Computed values

formula & case & theory & remark & result \\
\hline
CH₃CH₂OH* dissociation into CH₃CH₂O* + H* on the Ir(111) surface at an acac coverage of 3.1 nm⁻² & 1.61 nm² cell, acac: acetylacetonate & harmonic transition-state theory on RPBE//rev-vdW-DF2 & the layer has a lower arrangement that the search missed; the layer rearranges into a lower form than its reference; the search may have missed a lower arrangement of the layer; the reactant is unbound in this method, so this means little & log10 of the forward rate constant in s⁻¹ at 200 °C 6.4; log10 of the forward rate constant in s⁻¹ at 300 °C 7.6; log10 of the forward rate constant in s⁻¹ at 400 °C 8.5 \\
the reaction Al(CH3)2ClF* → Al(CH3)2Cl* + F* on Al-terminated D023-ZrAl3(110) & - & harmonic transition-state theory on optB88-vdW//rev-vdW-DF2 & the same calculation in rev-vdW-DF2 missed its lab check on barriers & log10 of the forward rate constant in s⁻¹ at 200 °C 2.6; log10 of the forward rate constant in s⁻¹ at 300 °C 4.4; log10 of the forward rate constant in s⁻¹ at 400 °C 5.7; log10 of the reverse rate constant in s⁻¹ at 300 °C, per site at unit coverages 7.3 \\
the reaction CH3CH2O* → CH3CHO* + H* on Pt(111) & - & harmonic transition-state theory on RPBE//rev-vdW-DF2 & - & log10 of the forward rate constant in s⁻¹ at 200 °C 13.0; log10 of the forward rate constant in s⁻¹ at 300 °C 13.1; log10 of the forward rate constant in s⁻¹ at 400 °C 13.1; log10 of the reverse rate constant in s⁻¹ at 300 °C, per site at unit coverages 9.6 \\
NHN(ads) → NH(ads) + N(ads) on the Rh(100) surface & - & harmonic transition-state theory on RPBE//rev-vdW-DF2 & - & log10 of the forward rate constant in s⁻¹ at 200 °C 5.0; log10 of the forward rate constant in s⁻¹ at 300 °C 6.4; log10 of the forward rate constant in s⁻¹ at 400 °C 7.5; log10 of the reverse rate constant in s⁻¹ at 300 °C, per site at unit coverages -1.9 \\
elementary step CH₃OH* → CH₂OH* + H* on C₆H₆-covered Mo(321) with 1.2 preadsorbed C₆H₆ per nm² & 1.67 nm² cell & harmonic transition-state theory on optB88-vdW//rev-vdW-DF2 & the same calculation in rev-vdW-DF2 missed its lab check on clean surfaces' barriers & log10 of the forward rate constant in s⁻¹ at 200 °C 5.8; log10 of the forward rate constant in s⁻¹ at 300 °C 6.9; log10 of the forward rate constant in s⁻¹ at 400 °C 7.6; log10 of the reverse rate constant in s⁻¹ at 300 °C, per site at unit coverages 1.1 \\
the reaction Ta(CH2)(CH3)* → Ta(CH3)* + CH2* on N-terminated ε-TaN(10-11) & - & harmonic transition-state theory on RPBE//rev-vdW-DF2 & - & log10 of the forward rate constant in s⁻¹ at 200 °C 9.5; log10 of the forward rate constant in s⁻¹ at 300 °C 10.4; log10 of the forward rate constant in s⁻¹ at 400 °C 10.9; log10 of the reverse rate constant in s⁻¹ at 300 °C, per site at unit coverages 8.2 \\
reaction Ru(C6H6)(chd)* → Ru(cyclo[CH2CHCHCHCHCH])(C6H6)* + H* on Al-terminated RuAl(100) precovered with 1.9 CH3CH(CH2)CH3 per nm² & 1.61 nm² cell, chd: 1,3-cyclohexadiene & harmonic transition-state theory on RPBE//rev-vdW-DF2 & may be too fast, as any rise to the separated fragments isn't counted; the reactant is unbound in this method, so this means little & log10 of the forward rate constant in s⁻¹ at 200 °C 0.8; log10 of the forward rate constant in s⁻¹ at 300 °C 3.0; log10 of the forward rate constant in s⁻¹ at 400 °C 4.5 \\
reaction SiH3CH3* → CH3* + SiH3* on Si-terminated NbSi2(10-12) precovered with 7.8 CH3 per nm² & 1.53 nm² cell & harmonic transition-state theory on optB88-vdW//rev-vdW-DF2 & the same calculation in rev-vdW-DF2 missed its lab check on clean surfaces' barriers; the surface itself rearranges; the barrier may be far too high, as the path may not begin at the reactant's lowest pose; the layer rearranges into a higher form than its reference, and a lower one may exist; may include a further rebuilding of the surface; only an estimate, as no saddle converged & log10 of the forward rate constant in s⁻¹ at 200 °C -8.7; log10 of the forward rate constant in s⁻¹ at 300 °C -5.5; log10 of the forward rate constant in s⁻¹ at 400 °C -3.2 \\
CHCHCC* dissociation into CHCC* and CH* on the Si/Ti-terminated Ti₅Si₃(0001) surface & - & harmonic transition-state theory on optB88-vdW//rev-vdW-DF2 & the same calculation in rev-vdW-DF2 missed its lab check on barriers; the program warned about an electronic state; a much lower path may exist & log10 of the forward rate constant in s⁻¹ at 200 °C -3.9; log10 of the forward rate constant in s⁻¹ at 300 °C -0.9; log10 of the forward rate constant in s⁻¹ at 400 °C 1.2; log10 of the reverse rate constant in s⁻¹ at 300 °C, per site at unit coverages -8.4 \\
CNH₂(ads) → CNH(ads) + H(ads) on Al/Cu-terminated θ-CuAl₂(101) & - & harmonic transition-state theory on optB88-vdW//rev-vdW-DF2 & the same calculation in rev-vdW-DF2 missed its lab check on barriers & log10 of the forward rate constant in s⁻¹ at 200 °C 4.6; log10 of the forward rate constant in s⁻¹ at 300 °C 6.1; log10 of the forward rate constant in s⁻¹ at 400 °C 7.2; log10 of the reverse rate constant in s⁻¹ at 300 °C, per site at unit coverages 3.5 \\
CH₃CH(CH₃)N(a) → CH₃C(CH₃)N(a) + H(a) on the Al-terminated (101̄1) face of Ni₂Al₃ & - & harmonic transition-state theory on r2SCAN+rVV10//rev-vdW-DF2 & the same calculation in rev-vdW-DF2 missed its lab check on barriers & log10 of the forward rate constant in s⁻¹ at 200 °C 6.4; log10 of the forward rate constant in s⁻¹ at 300 °C 7.5; log10 of the forward rate constant in s⁻¹ at 400 °C 8.4; log10 of the reverse rate constant in s⁻¹ at 300 °C, per site at unit coverages 7.3 \\
NH₂(a) → NH(a) + H(a) on the Si-terminated (110) face of Mo₅Si₃ & - & harmonic transition-state theory on optB88-vdW//rev-vdW-DF2 & the same calculation in rev-vdW-DF2 missed its lab check on barriers & log10 of the forward rate constant in s⁻¹ at 200 °C -0.3; log10 of the forward rate constant in s⁻¹ at 300 °C 2.0; log10 of the forward rate constant in s⁻¹ at 400 °C 3.7; log10 of the reverse rate constant in s⁻¹ at 300 °C, per site at unit coverages -0.6 \\
PtCl₂(CO)₂* → PtCl(CO)₂* + Cl* on Si-terminated PtSi(011) (b < a < c) with 17.7 Pt nm⁻² preadsorbed & 1.58 nm² cell & harmonic transition-state theory on rev-vdW-DF2 & this method missed its lab check on clean surfaces' barriers; the surface itself rearranges; an adsorbed state may be short-lived; may be too fast, as any rise to the separated fragments isn't counted & log10 of the forward rate constant in s⁻¹ at 200 °C 10.3; log10 of the forward rate constant in s⁻¹ at 300 °C 10.7; log10 of the forward rate constant in s⁻¹ at 400 °C 10.9 \\
the reaction CH3OH* → CH3* + OH* on Ru(0001) precovered with 1.9 chd per nm² & 1.59 nm² cell, chd: 1,3-cyclohexadiene & harmonic transition-state theory on RPBE//rev-vdW-DF2 & a structure isn't fully relaxed; the reactant is unbound in this method, so this means little & log10 of the forward rate constant in s⁻¹ at 200 °C -0.1; log10 of the forward rate constant in s⁻¹ at 300 °C 2.5; log10 of the forward rate constant in s⁻¹ at 400 °C 4.3 \\
SiF₂CH₃* → SiFCH₃* + F* on Si-terminated HfSi(210) (b < c < a) & - & harmonic transition-state theory on r2SCAN+rVV10//rev-vdW-DF2 & the same calculation in rev-vdW-DF2 missed its lab check on barriers & log10 of the forward rate constant in s⁻¹ at 200 °C 9.8; log10 of the forward rate constant in s⁻¹ at 300 °C 10.4; log10 of the forward rate constant in s⁻¹ at 400 °C 10.8; log10 of the reverse rate constant in s⁻¹ at 300 °C, per site at unit coverages 8.9 \\
C₂H₂(a) → CHC(a) + H(a) on the Al-terminated (100) face of NiAl & - & harmonic transition-state theory on RPBE//rev-vdW-DF2 & - & log10 of the forward rate constant in s⁻¹ at 200 °C -2.1; log10 of the forward rate constant in s⁻¹ at 300 °C 0.6; log10 of the forward rate constant in s⁻¹ at 400 °C 2.5; log10 of the reverse rate constant in s⁻¹ at 300 °C, per site at unit coverages 4.9; log10 of the reactive uptake coefficient per gas-surface collision at T = 300 °C 0.0 \\
reaction Ti(C6H6)2* → Ti(cyclo[CCHCHCHCHCH])(C6H6)* + H* on Si-terminated C54-TiSi2(111) precovered with 1.7 C6H6 per nm² & 1.82 nm² cell & harmonic transition-state theory on rev-vdW-DF2 & this method missed its lab check on clean surfaces' barriers; the barrier may be too low, as DFT didn't follow the whole path; may be too fast, as any rise to the separated fragments isn't counted & log10 of the forward rate constant in s⁻¹ at 200 °C 6.9; log10 of the forward rate constant in s⁻¹ at 300 °C 7.8; log10 of the forward rate constant in s⁻¹ at 400 °C 8.5 \\
reaction Rh(CO)* → Rh* + CO* on Si-terminated MnP-type RhSi(011) (axes b < a < c) precovered with 2.5 Cl per nm² & 1.58 nm² cell & harmonic transition-state theory on rev-vdW-DF2 & this method missed its lab check on clean surfaces' barriers & log10 of the forward rate constant in s⁻¹ at 200 °C -2.4; log10 of the forward rate constant in s⁻¹ at 300 °C 0.3; log10 of the forward rate constant in s⁻¹ at 400 °C 2.1; log10 of the reverse rate constant in s⁻¹ at 300 °C, per site at unit coverages 6.9 \\
reaction Rh(acac)3* → Rh(acac)2* + acac* on Al/Rh-terminated RhAl(110) & acac: acetylacetonate & harmonic transition-state theory on r2SCAN+rVV10//rev-vdW-DF2 & the same calculation in rev-vdW-DF2 missed its lab check on barriers; the barrier may be far too high, as the path may not begin at the reactant's lowest pose; DFT didn't follow the whole path & log10 of the forward rate constant in s⁻¹ at 200 °C 2.0; log10 of the forward rate constant in s⁻¹ at 300 °C 4.2; log10 of the forward rate constant in s⁻¹ at 400 °C 5.8 \\
reaction Co(iPr-amd)2* → Co(iPr-amd)* + iPr-amd* on Co/Si-terminated CoSi(100) precovered with 1.9 N(CH3)2 per nm² & 1.56 nm² cell, iPr-amd: N,N'-diisopropylacetamidinate & harmonic transition-state theory on optB88-vdW//rev-vdW-DF2 & the same calculation in rev-vdW-DF2 missed its lab check on clean surfaces' barriers; close to its periodic image, so may depend on the cell's size; the barrier may be far too high, as the path may not begin at the reactant's lowest pose; the surface itself rearranges; the layer rearranges into a higher form than its reference, and a lower one may exist; only an estimate, as no saddle converged; may be too fast, as any rise to the separated fragments isn't counted & log10 of the forward rate constant in s⁻¹ at 200 °C -9.7; log10 of the forward rate constant in s⁻¹ at 300 °C -5.7; log10 of the forward rate constant in s⁻¹ at 400 °C -2.9 \\
CoH* + H* -> Co* + H₂* on CoSi₂(110) (Co/Si termination) & - & harmonic transition-state theory on rev-vdW-DF2 & this method missed its lab check on barriers; only an estimate, as no saddle converged & log10 of the forward reaction rate per site in s⁻¹ at unit coverages and 200 °C 9.5; log10 of the forward reaction rate per site in s⁻¹ at unit coverages and 300 °C 10.2; log10 of the forward reaction rate per site in s⁻¹ at unit coverages and 400 °C 10.6; log10 of the reverse rate constant in s⁻¹ at 300 °C, per site at unit coverages 10.4 \\
reaction Ti(CH3)Cl3* → Ti(CH2)Cl3* + H* on Al-terminated γ-TiAl(110) precovered with 8.8 CH3 per nm² & 1.37 nm² cell & harmonic transition-state theory on RPBE//rev-vdW-DF2 & the surface itself rearranges; the layer has a lower arrangement that the search missed; the search may have missed a lower arrangement of the layer; may include a further rebuilding of the surface; the layer is metastable; only an estimate, as no saddle converged; may be too fast, as any rise to the separated fragments isn't counted; the reactant is unbound in this method, so this means little & log10 of the forward rate constant in s⁻¹ at 200 °C 1.0; log10 of the forward rate constant in s⁻¹ at 300 °C 3.1; log10 of the forward rate constant in s⁻¹ at 400 °C 4.6 \\
NiSi(010) surface step CH₃N(CH₃)CHC(CH₂)O(ad) → CH₃N(CH₂)CHC(CH₂)O(ad) + H(ad) (Ni/Si-terminated, cell edges b < a < c) & - & harmonic transition-state theory on RPBE//rev-vdW-DF2 & - & log10 of the forward rate constant in s⁻¹ at 200 °C 2.6; log10 of the forward rate constant in s⁻¹ at 300 °C 4.6; log10 of the forward rate constant in s⁻¹ at 400 °C 6.0; log10 of the reverse rate constant in s⁻¹ at 300 °C, per site at unit coverages 0.3 \\
reaction Zr(CH3)2Cp2* → Zr(CH2)(CH3)Cp2* + H* on Si-terminated ZrSi2(021) (axes c < a < b) & - & harmonic transition-state theory on rev-vdW-DF2 & this method missed its lab check on barriers & log10 of the forward rate constant in s⁻¹ at 200 °C 7.2; log10 of the forward rate constant in s⁻¹ at 300 °C 8.1; log10 of the forward rate constant in s⁻¹ at 400 °C 8.7; log10 of the reverse rate constant in s⁻¹ at 300 °C, per site at unit coverages -0.8; log10 of the reactive uptake coefficient per gas-surface collision at T = 300 °C -0.4 \\